Computed values

* CoFe4Ni3 [C2]: PET-OMat-S (machine-learned potential) E_f 0.00 eV per atom